Computed values

Crystal	Symmetry	System	Method	Remark	Result
HfZr₂Zn₃ intermetallic	I4/mmm, #139	-	GGA-PBEsol	doubtful: the average over energy may be far from the value at the Fermi level itself, and can even change the other way	near-Fermi-level density of states (DOS, window half-width ≈ 0.4 eV) 0.474 states/eV per atom
Al₈PAs₄Sb₃	R3m, #160	-	GGA-PBEsol	-	computed E_g^dir 0.459 eV
AgNCO	Pm, #6	-	HSE06+D3	-	computed E_gap 3.13 eV
HfNi₂Zn intermetallic	P4/mmm, #123	-	HSEsol	-	lowest zone-centre optic mode frequency (negative when imaginary) 106.2 1/cm
ZrFe₂Pd₉ intermetallic	P4/mmm, #123	-	PET-OMat-S (machine-learned potential)	-	elastic modulus C44 96.54 GPa; Poisson's ratio from the Hill-averaged bulk and shear moduli 0.309; longitudinal wave speed c_L in a polycrystal 4.918 km/s; speed of sound (shear waves, polycrystal) 2.583 km/s; elastic-constant Debye temperature T_D 346.9 K
HfZr2SnTe8	P2/m	-	r2SCAN+D3(BJ)	-	formation energy from the elements -0.80 eV/atom
In3Al2GaN5As	Cm	-1% uniaxial strain along [010]	r²SCAN	-	near-Fermi-level density of states (DOS, window half-width ≈ 0.4 eV) 0.078 states/eV per atom; energy difference ΔE with respect to the unstrained lattice 0.865 meV atom⁻¹; uniaxial stress (tension positive) -1.775 GPa
Sn₂WSe₄Te₂	P3m1, #156	-	LDA	-	near-Fermi-level density of states (DOS, window half-width ≈ 0.2 eV) 0.317 states/eV per atom
Ba₂Li₆In intermetallic	P3̄m1, #164	-	r²SCAN	-	formation energy from the elements -0.13 eV/atom
NbTiMoCo intermetallic	P4mm, #99	on the lattice of HfTiMoCo	r²SCAN	-	computed E_gap 0.00 eV
Sc₃Y₂Ga₂N₇ (scandium yttrium gallium nitride)	R3m, #160	on the lattice of Sc3In2Ga2N7	r²SCAN	-	m_h* (harmonic average over directions) 0.607 m_e
Nb₄Ta₃Mo₂ intermetallic	P3̄m1, #164	-	r²SCAN	-	bulk modulus K 203 GPa